We ran PET-MAD-S 1.6 (machine-learned potential) on a (001)-oriented surface of KSbSe2 (P2/c) (6.3 Å slab) and found that its surface energy is 0.14 J/m².
When the (110) surface of Co2CdSi (P4/mmm) (5.9 Å film) is calculated with SevenNet-0 (machine-learned potential), the surface energy is 1.44 J/m².
We ran r²SCAN on a (110)-oriented surface of γ-CuBr (F-43m) (15.8 Å slab) (remark: doubtful: it includes the strain energy of another functional's geometry) and found that its surface energy is 0.00 J/m².
We ran MACE-MPA-0 (machine-learned potential) on a (110)-oriented surface of ZnCdTe2 (I-42d) (6.7 Å slab) and found that its surface energy is 0.19 J/m².
When a (111)-oriented surface of Ag (Fm-3m) (7.2 Å slab) is calculated with SCC-DFTB (tight binding), the surface energy is 1.09 J/m². Experiment gives Ag (Fm-3m) a mean surface energy of 1.1 J/m².
When the (110) surface of VCo2Sn (Fm-3m) (6.4 Å film) is calculated with MACE-MPA-0 (machine-learned potential), the surface energy is 1.44 J/m².
We ran PET-OMat-S (machine-learned potential) on the (100) surface of TiVO4 (Cmmm) (9.7 Å film) and found that its surface energy is 0.71 J/m².
When the (001) surface of MgSiO3 (C2/m) (5.6 Å film) is calculated with PBE, the surface energy is 1.18 J/m².